## Ag(H2O)5+ + C2H8N2 = Ag(C2H8N2)(H2O)2+ + 3 H2O (in water), ligand, in any protonation state: ethylenediamine
r2SCAN-D4/SMD//B3LYP-D4 with no outer waters results
remark: the same calculation in ωB97M-V/SMD missed its lab check; the method's mean absolute error on like measurements is 8.8 log units; a structure keeps a stray imaginary mode
log10 of the complex formation constant at 25 °C: 9.3

## gas-phase ion-pair formation e⁻ + PH2(OEt) → PH2⁻ + OEt⁺ (rearranged) + e⁻
ωB97M-V//ωB97X-D3(BJ) results
remark: not checked against measurements
0 K thermochemical threshold energy: 8.42 eV

## non-crystalline In–Ga–Zn oxide with [In]:[Ga]:[Zn] = 1:3:2, Ga atom (neighbours O at 1.85, 1.86, 1.87 and 1.91 Å; nearest metal Zn at 2.88 Å; 2.62 Å from the defect) at an O vacancy (charge +2; the missing O was bonded to 3 Ga; nearest metals Ga at 2.3 Å, Ga at 2.6 Å, Ga at 2.8 Å, Ga at 2.8 Å and Zn at 2.9 Å)
r2SCAN results
remark: such values missed their lab check; a learned potential made the glass
⁷¹Ga quadrupole coupling constant (C_Q): 26.5 MHz
asymmetry η_Q of the quadrupole coupling tensor: 0.27

## bixbyite diindium trioxide [Ia-3], Li_In defect, charge -1, spin 1/2, on the In site with 6 O at a mean 2.19 Å, about C1 symmetry, nucleus: O with 3 In at 2.17 to 2.28 Å, with the most spin
r2SCAN on HSE06 geometries results
remark: this charge is never the stable one; in a test radical the isotropic part was over 25% off the all-electron value
isotropic hyperfine parameter a for ¹⁷O: -90.9 MHz
anisotropic part b of the ¹⁷O hyperfine interaction (A∥ = a_iso + 2b): -113 MHz

## elementary step CH3NH2* → CH3NH* + H* over the silicon-terminated (021) facet of C49-phase TiSi2 (axis convention a < c < b)
harmonic transition-state theory on optB88-vdW//rev-vdW-DF2 results
remark: the same calculation in rev-vdW-DF2 missed its lab check on barriers
log10 of the forward rate constant in s⁻¹ at 200 °C: 7.0
log10 of the forward rate constant in s⁻¹ at 300 °C: 7.9
log10 of the forward rate constant in s⁻¹ at 400 °C: 8.5
log10(k_rev/s⁻¹) at 300 °C, per site at unit coverages: -0.5
log10 of the fraction of gas-phase collisions with the surface that lead to reaction at 300 °C: -0.5

## low-density a-InGaZnO4 model with ρ = 4.75 g·cm⁻³, In atom (bonded to 5 O; to 6 O without the defect; 2.72 Å from the defect) at an O vacancy holding one H (charge +1; as H on metal; the missing O was bonded to 2 In and 1 Ga; nearest metals Ga at 1.8 Å, In at 2.3 Å, In at 2.7 Å, Zn at 3.2 Å and In at 3.5 Å)
r2SCAN results
remark: such values missed their lab check, which had only other elements; a learned potential made the glass
C_Q (e²qQ/h) of ¹¹⁵In: 311 MHz
asymmetry η_Q of the quadrupole coupling tensor: 0.39

## gaseous W(OEt)6
PBE0-D3(BJ) results
molecular dipole moment: 1.43 D
energy of the highest-lying occupied molecular orbital: -7.31 eV
calculated ε_LUMO − ε_HOMO: 5.92 eV
vibrational zero-point energy: 1112.5 kJ mol⁻¹
standard molar entropy S°_m(298 K): 744 J/(mol K)
harmonic wavenumber of the most intense infrared absorption: 1143 1/cm

## gaseous SiH2(NiPr2), name: (diisopropylamido)dihydridosilicon
ωB97M-V//ωB97X-D3(BJ) results
Si-centred 3p character of the orbital holding the additional electron in the structurally relaxed anion: 68 %
Si-centred 3s character of the orbital holding the additional electron in the structurally relaxed anion: 18 %
H-centred 1s character of the orbital holding the additional electron in the structurally relaxed anion: 7 %
r.m.s. radius of the attached electron's orbital in the geometry-optimised anion: 1.8 Å

## clean Ru(0001) surface, C atom (in C5H16NSi2; bonded to 3 H and Si; one of 5 alike) of reacted SiMe3(NHSiMe3) (split into C5H16NSi2 (on Ru) and CH3 (on Ru)), coverage 0.99 per nm²
r2SCAN+rVV10 results
remark: other products may be lower
minimum bond distance r_min(C–H): 1.09 Å
largest bonded C–H distance: 1.10 Å
C–Si bond length: 1.86 Å
z coordinate relative to the highest non-hydrogen atom of the slab without adsorbate: 3.4 Å

## a-In-Ga-O (In:Ga = 3:1) containing an O_i defect, at a site where it rests at charge 0 as a peroxide ion, with O bonded to In at 2.20 Å, In at 2.24 Å, and O bonded to Ga at 1.89 Å, In at 2.14 Å
r2SCAN results
remark: a learned potential made the glass; not checked against measurements, and a related check on crystals missed; one site in one model
charge-state transition level (0/−2) referenced to the VBM: 0.84 eV

## am-Al2O3 with a surface OH concentration of 7.2 per nm², surface O atom (bonded to H and 2 Al; donating an H bond to O; 2.5 Å below the adsorbate-free surface's top heavy atom) beside intact adsorbed pyrrole, coverage 0.90 per nm²
PBEsol ΔSCF on r2SCAN+rVV10 geometries results
remark: one small patch, and a learned potential made the glass; the surface is metastable, as it has a lower form; a bond of the surface opens
O 1s XPS peak position on a binding-energy scale zeroed at the adsorbate-free surface's vacuum level and calibrated with one measured line: 537.64 eV
O 1s BE shift from the substrate signal: 1.60 eV

## Mo2N [I41/amd], Ag on Mo's site, rich limits set by the pure elements or spontaneous vacancies, ignoring other compounds
PBEsol on r2SCAN geometries results
remark: not checked against measurements; the host's order may not be its lowest; the perfect host can distort, which makes this less sure; may not be converged with the cell's size
solution energy of Ag under Mo-rich conditions, relative to bulk Ag: 1.34 eV
solution energy of Ag under N-rich conditions, relative to bulk Ag: 1.05 eV

## carbon-depositing step CHCC* → CHC* + C* on the (111) face of molybdenum
r2SCAN+rVV10//rev-vdW-DF2 results
remark: not checked against measurements
ΔE of reaction with adsorbates at infinite separation: -0.22 eV

## amorphous Ga-Zn mixed oxide with a molar Ga-to-Zn ratio of 1:5, 12 O atoms (those within 4 Å of the defect) at interstitial H (charge -1; as H on metal; nearest metals Ga at 1.6 Å, Zn at 2.0 Å, Zn at 2.8 Å, Zn at 2.9 Å and Zn at 3.1 Å)
r2SCAN results
remark: not checked against measurements; a learned potential made the glass; usually not the lowest form at this charge; includes a lasting rearrangement of the glass; without the cell's charged background, about 0.2 eV higher per unit of positive charge
mean O 1s ΔBE (initial state, same atoms, defective minus defect-free): -0.06 eV

## gaseous GaFCl2, name: dichlorofluorogallium
ωB97X-D3(BJ) results
vibrational wavenumber in the harmonic approximation (mode 1 out of 6, lowest first): 123 1/cm
vibrational wavenumber in the harmonic approximation (mode 2 out of 6, lowest first): 163 1/cm
vibrational wavenumber in the harmonic approximation (mode 3 out of 6, lowest first): 168 1/cm
vibrational wavenumber in the harmonic approximation (mode 4 out of 6, lowest first): 420 1/cm
vibrational wavenumber in the harmonic approximation (mode 5 out of 6, lowest first): 493 1/cm
vibrational wavenumber in the harmonic approximation (mode 6 out of 6, lowest first): 716 1/cm

## SiHMe3 adsorbed on bare InP(110), coverage 0.68 per nm², intact
r2SCAN+rVV10 results
total Bader charge summed over the adsorbate atoms, net of nuclear charge: 0.04 e
vacuum energy level shift on adsorption: -0.53 eV

## C [Fd-3m], W on C's site, in its lowest form at each charge
DD-r2SCAN results
P_min (q = -1, E_F at VBM), lowest principal value of the elastic dipole tensor P_ij (P > 0 for expansion): 42.8 eV
intermediate principal value of the elastic dipole tensor (positive = expansive) for charge state -1, Fermi level at the VBM: 42.8 eV
largest eigenvalue of the defect force-dipole tensor at charge -1, with the Fermi level at the valence band edge (positive when the defect expands the lattice): 50.6 eV

## perovskite CaTiO3:Y,Nb (1 Y_Ti + 1 Nb_Ti per 8 f.u.), lowest arrangement found, stress-free, space group P1, pseudocubic axes a ≤ b ≤ c
PBEsol results
remark: not checked against measurements; the cell is polar, so this may be a frozen ferroelectric's response; includes local shifts around the defects
polarization P from ionic displacements and formal charges: 6.4 μC cm⁻²

## the gas-phase dissociation AlF3(CO) → AlF2(CO) + F
B2GP-PLYP-D3(BJ)//ωB97X-D3(BJ) results
remark: not checked against measurements
0 K bond dissociation energy: 6.87 eV

## gaseous InMe2(OiPr)
PBE0-D3(BJ) results
molecular dipole moment: 2.29 D
energy of the highest-lying occupied molecular orbital: -6.96 eV
calculated ε_LUMO − ε_HOMO: 6.15 eV
vibrational zero-point energy: 441.5 kJ mol⁻¹
standard molar entropy S°_m(298 K): 463 J/(mol K)
harmonic wavenumber of the most intense infrared absorption: 1167 1/cm

## gaseous NbO⁺, triplet, cation of: niobium monoxide
ωB97X-D3(BJ) results
Hirshfeld charge of the niobium atom: 1.27 e
Hirshfeld charge of the oxygen atom: -0.27 e
spin population (Hirshfeld) of the niobium atom: 2.08
spin population (Hirshfeld) of the oxygen atom: -0.08

## bare TiN(100) slab, reaction WF6 → WF6* (between the inhibitors) at a full inhibitor layer of butanethiol (bound by BuSH → C4H9S* + ½ H2; 5.6 per nm²), less one molecule per cell,, 1.78 nm² cell
rev-vdW-DF2//r2SCAN+rVV10 results
remark: not checked against measurements; the inhibitors move aside, over an unknown barrier; the reference layer relaxed to a lower form
ΔE, separated reactants → adsorbed products: -1.13 eV

## fluorine-passivated Si(100)-2×1 surface with a single F on every dimer atom, N atom (bonded to 2 H and N; donating an H bond to F) of intact adsorbed N2H4, coverage 0.85 per nm²
PBEsol ΔSCF on r2SCAN+rVV10 geometries results
N 1s XPS peak position on a binding-energy scale zeroed at the adsorbate-free surface's vacuum level and calibrated with one measured line: 406.30 eV

## monoclinic hafnium(IV) oxide [P21/c], S_O defect, in its lowest form at each charge
HSE06 results
remark: not checked against measurements
acceptor ionization energy (0/−1): 5.57 eV
pressure coefficient of the energy separation from the VBM up to the (0/-1) level: 18 meV/GPa
pressure dependence of the (0/-1) level depth below E_C, d(E_C − E_T)/dP: -17 meV/GPa